{"compound": "Sb4B2O9", "space_group": "P21, No. 4", "system": "gap: HSE06, wavelength: 589, thickness: 500", "method": "r2SCAN with independent particles and HSE06's gap", "difference in optical absorption threshold between polarizations [eV]": 0.33, "abs. coeff. (589 nm) [per μm]": 0.00, "theoretical maximum solar cell efficiency for a film 500 nm thick [%]": 0.0, "IPA optical dielectric constant": 2.79, "V_d": 23.8}
{"compound": "FeSbO4", "space_group": "P21/c, No. 14", "method": "r2SCAN+U", "cell volume per atom [A^3/atom]": 11.1}
{"compound": "In6WO12 (indium tungsten oxide)", "space_group": "R-3, No. 148", "method": "r²SCAN", "ρ_calc [g/cm3]": 7.55, "formation energy ΔE_cp relative to the most competing phases [meV per atom]": 7, "crystal binding energy relative to isolated atoms [eV/atom]": 4.91}
{"compound": "HfV2O6 (hafnium vanadium oxide)", "space_group": "C2/m, No. 12", "method": "r2SCAN+U", "B_0 [GPa]": 77}
{"compound": "UWO6 (uranium tungsten oxide)", "space_group": "P21/c, No. 14", "method": "r2SCAN+U", "enthalpy of formation [eV/atom]": -2.76}
{"compound": "ScTiTaWC4", "space_group": "R3m, No. 160", "method": "GGA-PBEsol", "net magnetization [μB per atom]": 0.00}
{"compound": "ZnBe3Se4 (zinc beryllium selenide)", "space_group": "P-43m, No. 215", "system": "carriers: holes", "method": "a model fitted to full electron-phonon transport (PBEsol, on bands fitted to HSE06's, with spin-orbit coupling)", "peak directionally averaged thermoelectric power factor for holes, predicted by a model fit to full matrix elements [μW/(cm K²)]": 14}
{"compound": "Cs4Rb4Au7Br", "space_group": "P-43m", "method": "r²SCAN", "net magnetization [μB per atom]": 0.00}